Computed values

Calculations on bilayer WSe2 (0° twist, sliding from AbA BcB to AbA CaC) (at 0.5 GPa vertical pressure, sites listed from the bottom up, capitals for anions) with DFT-LDA (remark: the same calculation in r2SCAN+rVV10 missed its lab check) yield a width of a shear domain wall (Frenkel-Kontorova model) of 3.51 nm.

With ωB97M-V//ωB97X-D3(BJ), we obtain for the product complex of the gas-phase protolysis Ti(N(CH3)2)4 + HCOOH → Ti(N(CH3)2)3(HCOO) + HN(CH3)2 (total electron spin 0) (remark: not checked against measurements) an enthalpy at 298 K relative to the separated reactants of -136.2 kJ/mol.

With ωB97M-V/SMD//B3LYP-D4, we obtain for the Ge(OH)3-NHGe(OH)3 + H2O2 reaction (aq, Ge–N cleavage, O–O retained, cluster model of oxidized Ge nitride surface) (3 additional explicit water molecules, 1 M etchant, associative mechanism) (remark: this method missed its lab check; in ωB97M-V/SMD it lies below a neighboring minimum, so is no barrier from that side) a Gibbs energy of the first transition state relative to the separated reactants (Ge-O forms and H transfer, 25 °C) of 46.2 kJ/mol.

With ωB97X-D3(BJ), we obtain for gaseous SnF2(OH)2 (name: difluorodihydroxotin) a zero-point energy of 0.832 eV, a lowest harmonic wavenumber of 111 cm-1 and a highest harmonic wavenumber of 3880 cm-1.

With RPBE//r²SCAN+rVV10, we obtain for the ligand transfer F* + GeCl4 → Cl* + GeFCl3, which hands Cl to a top Al atom (originally bonded to 6 F) on 6-fold site of α-AlF3(01-12) (periodic surface cell, 1.92 nm² in area) (remark: r2SCAN+rVV10 missed its lab check on barriers; a lower path may exist; the barrier may be largely the molecule's release from another site; the saddle may be that of another motion) an activation barrier (from the adsorbed state) of 0.74 eV, a transition-state energy (relative to the separated reactants) of 1.07 eV, a reverse barrier (from the adsorbed products) of 0.73 eV and an overall barrier (largest rise from any state to a later one, desorption included) of 1.07 eV.

With LC-ωPBE-D3(BJ)/SMD//B3LYP-D4 with no outer waters, we obtain for the formation of [MnF2(H2O)4]⁺ from [MnF(H2O)5]²⁺ and F⁻ in water with loss of H2O (remark: the same calculation in ωB97M-V/SMD missed its lab check; the method's mean absolute error on like measurements is 8.8 log units) a log10 of the binding constant at 25 °C of 24.3.

Calculations on F_O in a-InGaZnO4 (at an O site originally bonded to Ga at 1.92 Å, Zn at 2.00 Å, Ga at 2.11 Å, In at 2.25 Å, Fermi level at the conduction band minimum, against ½F2 and ½O2) with HISS (remark: a learned potential made the glass; not checked against measurements; one site in one model) yield a formation energy (charge +1) of -0.53 eV and a formation energy (charge -1) of 0.40 eV.

With rev-vdW-DF2//r²SCAN+rVV10, we obtain for trisilylamine adsorbed on α-quartz SiO2(0001) with 9.7 geminal silanols per nm² (coverage 0.70 per nm², intact) (remark: the same calculation in r2SCAN+rVV10 missed its lab check) an adsorption energy (negative if bound) of -0.41 eV.

Calculations on the aqueous [Au(NH3)(H2O)]⁺ ion (linear complex, total spin 0) with B3LYP-D4/C-PCM with no outer waters yield a O-H bond length of the most positive H of 0.974 Å, a zero-point energy of 168.4 kJ/mol and a coordination number of Au of 2.

With RPBE on rescaled PBEsol geometries, we obtain for Cu (553) (Fm-3m) (non-reconstructed, misoriented from the (111) plane) (remark: not checked against measurements) a surface energy of 1.21 J/m2. Experiment gives Cu (fcc, Fm-3m) a mean surface energy of 1.75 J/m².

Calculations on an O atom (bonded to 1 H at 0.97 Å, 2 Zn at 2.05 to 2.15 Å and 1 In at 2.30 Å; bonded to the added H; 5.2 Å into the amorphous InGaZnO4 from the interface) at interstitial H (charge +1; 6.0 Å into the amorphous InGaZnO4 from the interface) in a stack of amorphous SiO2 on an amorphous InGaZnO4 substrate with r²SCAN ΔSCF on HSE06 geometries (remark: atoms' shifts narrowly missed their lab check; one small model of the interface) yield a core-level O 1s binding-energy shift (relative to the mean line inside the amorphous InGaZnO4 without the defect) of 1.53 eV.

Calculations on wurtzite-type GaN with scandium on 50% of the cation sites, filling adjoining basal planes sequentially (variable-cell relaxation to zero stress, Ga24Sc24N48 supercell) with DFT (PBEsol) (remark: the same calculation in r2SCAN+rVV10 missed its lab check) yield an optical permittivity perpendicular to c of 6.53 and an optical permittivity along c of 6.52.

Calculations on tetragonal (P4mm) PbTiO3(001) sandwiched between SrO-terminated SrRuO3(001) electrodes under short-circuit conditions (17 cation planes thick, ending in TiO2, cubic perovskite SrRuO3 strained to fit the film, abrupt single-domain model, with Zr in place of all the outermost cations at its top interface) with TASK on r²SCAN+rVV10 geometries (remark: not checked against measurements; sensitive to spin; a band edge is near the Fermi level in r2SCAN+rVV10, so carriers may spill into the film; carriers spilled into the film in r2SCAN+rVV10, so barriers and fields reflect a pinned band edge, not the interface; such voltages were far off in lab checks, mostly with the wrong sign) yield a built-in voltage (top electron barrier minus bottom, at zero displacement field) of -0.12 V.

Calculations on Nb on Al's site at the coherent twin boundary on (111) in Al (Fm-3m) with r²SCAN (VASP) (remark: this method missed its lab check; the reference site may not be converged; no larger than its uncertainty) yield a change in the fault energy per 1% of sites (estimated for a dilute random solution) of 6.7 mJ/m².

With HSE06 hybrid DFT, we obtain for Fe on Hf's site in HfZrO4 (Pc) (polar orthorhombic phase, Hf and Zr in alternate (001) planes, charge +2, spin 2, about C1 symmetry, nucleus: O with 1 Fe at 1.85 Å, 2 Zr at 2.19 to 2.65 Å and 1 Hf at 2.35 Å, 1.85 Å from the atom with the most spin) (remark: a lower, rearranged state exists; the ground state is unsure) a net p spin on the atom (in its PAW sphere) of -0.009 electrons.

Calculations on one added water molecule (whole or as two hydroxyls) in amorphous Ga2O3 (at a site beside a void where it rests at charge 0 as two hydroxyls, with O bonded to Ga at 1.88 Å, Ga at 1.95 Å, and O bonded to Ga at 1.99 Å, Ga at 2.03 Å, Fermi level at the conduction band minimum, against water vapour) with HSE06 hybrid DFT (remark: a learned potential made the glass; not checked against measurements, and a related check on crystals missed; without dispersion; one site in one model; includes a lasting rearrangement of the glass) yield a formation energy (charge 0) of -0.65 eV.

With PBE0-D3(BJ), we obtain for the gas-phase reaction AlH(CH3)Cl → Al(CH3) + HCl (remark: the same calculation in ωB97M-V missed its lab check on main-group barriers) an activation enthalpy at 298 K (one step) of 278.3 kJ/mol and an activation entropy at 298 K and 1 bar (one step) of 0 J/(mol K).

Calculations on a substitutional Al impurity at a lattice site 0.3 Å beneath the (10-11) surface of Ru with r²SCAN+rVV10 on rescaled rev-vdW-DF2 geometries (remark: the same calculation in rev-vdW-DF2 missed its lab check on pure metals) yield a substitution energy (Al taken from solid Al, Ru returned to solid Ru) of -1.66 eV and a segregation energy (from the like site 4.4 Å deep, negative if this site is favored) of -0.95 eV.

Calculations on gaseous RuMeCl (name: chloro(methyl)ruthenium) with B2GP-PLYP-D3(BJ)//ωB97X-D3(BJ) (remark: the singlet is spin-contaminated, so the true gap may differ much; a ground state's spin is unsure) yield an electronic energy of the singlet relative to the quintet of 0.54 eV.

Calculations on an O atom (bonded to 3 In and 1 Zn; 3.48 Å from the defect) at interstitial H (charge -1; as a hydroxyl; nearest metals In at 2.4 Å, In at 2.6 Å, In at 2.6 Å, In at 2.9 Å and In at 3.0 Å) in In-Zn-O in the amorphous phase (In:Zn at. ratio 5:1) with r2SCAN meta-GGA (remark: such values missed their lab check; a learned potential made the glass; it may ionize in a larger cell; metals trap two of the electrons, and in HSE06 such forms are almost never as stable as charge +1; includes a lasting rearrangement of the glass) yield a quadrupole coupling C_Q of ¹⁷O of 1.89 MHz and a field-gradient asymmetry η of 0.72.

Calculations on an O atom (bonded to 1 In and 3 Zn; 3.36 Å from the defect) at an O vacancy (charge 0; the missing O was bonded to 1 In and 3 Zn; nearest metals Zn at 1.8 Å, Zn at 1.8 Å, Zn at 1.8 Å, In at 2.2 Å and Zn at 3.1 Å) in In-Zn-O in the amorphous phase (In:Zn at. ratio 1:3) with HSE06 on r²SCAN geometries (remark: such values missed their lab check; a learned potential made the glass; includes a lasting rearrangement of the glass; the sign means little, as η is near 1) yield a quadrupole coupling C_Q of ¹⁷O of -1.78 MHz.

With r²SCAN with HSE06 band edges, we obtain for aluminum-site molybdenum in Al7ScN8 (Cm) (ordered-alloy cell, site 2a, N coordination number 4, mean interatomic distance to these N atoms 1.91 Å) a zero phonon line (electron capture at charge +2) of 3.29 eV, a relaxation energy (electron capture at charge +2) of 0.62 eV, a mean phonon energy (electron capture at charge +2) of 88 meV, a lower bound on the Huang Rhys factor (electron capture at charge +2) of 7.1, a classical barrier to nonradiative capture (electron capture at charge +2) of 2.85 eV and an emission width at 300 K (electron capture at charge +2) of 0.57 eV.

With r²SCAN-D4//ωB97X-D3(BJ), we obtain for gas-phase Se(NCO)2 fragmentation yielding Se(NCO) and NCO (remark: not checked against measurements) a bond dissociation energy at 0 K of 2.38 eV.

Calculations on gaseous MnI(CO)4⁺ (sextet, cation of: tetracarbonyliodomanganese) with ωB97X-D3(BJ) (remark: a ground state's spin is unsure) yield a Hirshfeld charge on the Mn atom of 0.32 e, a Hirshfeld charge on the I atom of -0.14 e, a Hirshfeld charge on each carbonyl ligand of 0.20 e, a Hirshfeld spin population on the Mn atom of 4.51, a Hirshfeld spin population on the I atom of 0.23 and a Hirshfeld spin population on each carbonyl ligand of 0.07.

With rev-vdW-DF2 on r²SCAN+rVV10 geometries, we obtain for the reaction Si-O + H2O → Si-OH + H-O of one molecule with one Si-O bond in borophosphosilicate glass with a 3:2:14 molar ratio of boron to phosphorus to silicon (model composition Si28B6P4O75) (one bond selected for low E_TS, r = 1.62 Å, CN(attacked Si) = 4 O, CN(leaving O) = 2 Si, θ(Si–O–Si) = 144°) (remark: not checked against measurements; the glass is a bond-switching model) an energy of the molecule beside the bond before it reacts (relative to the free gas and the empty glass) of -0.43 eV.

Calculations on InAs (F-43m) with Si on 3.12% of the In sites (5.6×10²⁰ cm⁻³) (periodic array of neutral dopants, at the undoped r2SCAN+rVV10 lattice, no spin-orbit coupling) with LAK on r²SCAN geometries (remark: the same calculation in HSE06 missed its lab check) yield a rise of the absorption edge (undoped host with as many electrons in rigid bands) of 1.291 eV, an optical effective mass (undoped host with as many electrons in rigid bands) of 0.251 m_e and a unscreened plasma energy (undoped host with as many electrons in rigid bands) of 1.75 eV.

With RPBE//r²SCAN+rVV10, we obtain for chlorotrimethylsilane adsorbed on bare TiN(100) (1.16 nm² cell) (remark: not checked against measurements; its electronic state is in doubt) a molecular adsorption energy (negative if bound) of 0.37 eV.

With HSE06-D3//r²SCAN+rVV10, we obtain for RuO4 adsorbed on bare rutile-phase SnO2(110) (associative (non-dissociative) adsorption at 0.78 nm⁻²) (remark: not checked against measurements; depends on the slab's thickness) an adsorption energy (negative if bound) of -1.14 eV.

With HISS, we obtain for missing O atom near the interface of amorphous Al2O3 with amorphous InGa3Zn2O8 (1.1 Å into the amorphous InGa3Zn2O8 from interface 1, total charge +1, reaction: H in the O vacancy → the vacancy + H on a nearby anion) (remark: one path at one site in one model; not checked against measurements) a forward barrier of 1.51 eV, a reverse barrier of 0.77 eV and a reaction energy (final less initial state) of 0.74 eV.

Calculations on tetragonal P42/nmc Hf0.5Zr0.5O2 with Gd substituting 12.5% of the cation sites and charge-compensating vacancies on 3.12% of the O sites (film constrained in plane to the (111) net of the polar phase, biaxially strained by +2%, own lowest-energy orientation, alloy modeled by one Hf14Zr14Gd4O62 SQS) with DFT (PBEsol) (remark: not checked against measurements; the tetragonal cell is distorted, and is tetragonal only on average; 4f levels left out) yield a calculated band gap (counting any defect levels) of 3.94 eV.

Calculations on gaseous SeCl(NEtMe) (name: chloro(ethylmethylamido)selenium) with binary-encounter-Bethe (BEB) theory on Hartree-Fock orbitals with an ωB97M-V threshold (remark: not checked against measurements) yield an electron-impact ionization rate coefficient (Maxwellian electrons, kT = 2 eV) of 5.3e-16 m³/s, an electron-impact ionization rate coefficient (Maxwellian electrons, kT = 3 eV) of 3.8e-15 m³/s, an electron-impact ionization rate coefficient (Maxwellian electrons, kT = 5 eV) of 2.4e-14 m³/s and an electron-impact ionization rate coefficient (Maxwellian electrons, kT = 10 eV) of 1.2e-13 m³/s.

With optB88-vdW//rev-vdW-DF2, we obtain for an adlayer of atomic O on Al-terminated Al3Ti(110) (1.4 nm² cell) (remark: not checked against measurements; the surface itself rearranges) a mean formation energy per adsorbate (19.3 per nm², against O2(g)) of -4.60 eV.